Cs2HfTe3 in #15 | HSE06 | theoretical VBM–CBM gap 1.7 eV
Ni2TaAl in #225 | r2SCAN | relative width of the superconducting gap distribution on the Fermi surface (r2SCAN functional) 36 % | clean-limit coherence length (r2SCAN) 71 nm | clean-limit London penetration depth (r2SCAN) 64 nm | λ⟨ω²⟩ 124.8 meV² | ω_log (r2SCAN) 8.6 meV
Mn2Pd5Cu in Cmmm, (010) surface | r2SCAN | γ_surf 1.7 J/m^2
(211) YCo9Si2 surface in #141 | r2SCAN | γ_surf 2.2 J/m^2
trigonal GST147 | HSE06+D3 | theoretical minimum direct band gap 0.12 eV | crystal density 6.84 g/cm^3 | energy above the convex hull of competing phases 0 meV atom⁻¹ [observed: density 6.503 g/cm³ (trigonal, calculated from lattice parameters)]
(011) ZnSnGeAsP surface in #1 | r2SCAN (remark: may be polar) | γ_surf 0.6 J/m^2
YAgSb2 in P4/nmm | G0W0@r²SCAN | inelastic lifetime τ of 2 eV electrons in the G0W0 approximation 22.3 fs | G0W0 electron inelastic mean free path at 2 eV 10.8 nm | G0W0 electron inelastic mean free path at 5 eV 1.4 nm | G0W0 quasiparticle lifetime of holes 2 eV below the Fermi level 7.4 fs | hole IMFP at 2 eV (G0W0) 4.3 nm
Mn5Co6As in #65 | r2SCAN | volume per atom 12 Å^3/atom
(211) Ba3SrCa2W2O12 surface in #1 | r²SCAN+rVV10 | γ_surf 1.3 J/m^2
Zr3Te in #82 | r2SCAN | volume per atom 23 Å^3/atom
AlTi7N8 in #225 | r2SCAN | volume per atom 9 Å^3/atom
(001) CaAg2O4 surface in #88 | r²SCAN+rVV10 | γ_surf 1.6 J/m^2
Sr3AlO4F in #140 | HSE06 | volume per atom 14 Å^3/atom
AgAuS2 in #12 | r2SCAN | total magnetic moment per atom 0.0 Bohr magnetons per atom
melilite-type Ba2MnSi2O7 | r²SCAN+U | shear modulus 38 GPa | modulus of elasticity 100 GPa
AgTe3 in #229 | r2SCAN | formation energy from the elements 0.0 eV per atom
HfIrZn in #62 | r2SCAN | total magnetic moment per atom 0.0 Bohr magnetons per atom
AgZn2GaO4 in I-42m, (101) surface | r2SCAN | γ_surf 0.9 J/m^2
ThCr2Si2-type SrCo2Si2 in I4/mmm | r2SCAN | crystal density 5.24 g/cm^3 | energy above the convex hull of competing phases -12 meV atom⁻¹ | electronic density of states at the Fermi level N(EF) 0.32 per eV per atom
MgCrB4 in Pbam | PBEsol | formation energy from the elements -0.3 eV per atom
Y8InSe4 in I4/m | r2SCAN | crystal density 5.30 g/cm^3 | energy above the convex hull of competing phases 95 meV atom⁻¹ | cohesive energy (E_coh) 4.77 eV per atom | electronic density of states at the Fermi level N(EF) 0.51 per eV per atom
Y11Ni4Al9 in #65 | r2SCAN | total magnetic moment per atom 0.0 Bohr magnetons per atom
Cu2Ga2Se3S in #5, gap: HSE06, wavelength: 589, thickness: 500 | r²SCAN+rVV10 with independent particles and HSE06's gap, where absorption reaches 1 per μm | photon energy at α = 1 × 10⁴ cm⁻¹ 1.71 eV
CuPt-ordered GaAlAs2 | r2SCAN | shear modulus 46 GPa | modulus of elasticity 115 GPa
(10-1) CaMg3Zn surface in #11 | r2SCAN | vacuum work function 2.7 eV
InZr3N2 in #194 | phonons alone in PBEsol, at 300 K | electron mean free path λ (300 K) 3.2 nm
iridarsenite (iridium diarsenide) in #14 | r2SCAN | shear modulus 111 GPa | modulus of elasticity 273 GPa
Mn3GeC in #221 | r2SCAN | formation energy from the elements 0.1 eV per atom
Sc2SeS in #166, spin-orbit: if heavy | r²SCAN with the coupling to phonons | Sommerfeld constant from r2SCAN with any spin-orbit coupling correction included 6.52 mJ/(mol K²)
Hg4Te3S in #121 | r2SCAN | shear modulus 13 GPa | modulus of elasticity 35 GPa
Ga4SbAs3 in #215, element: Sb | PBEsol, harmonic | Sb RMS thermal displacement per Cartesian direction at 298 K from PBEsol 0.0939 Å
As2Se in #164 | r²SCAN+D4 | crystal density 5.51 g/cm^3 | energy above the convex hull of competing phases 30 meV atom⁻¹ | electronic density of states at the Fermi level N(EF) 0.07 per eV per atom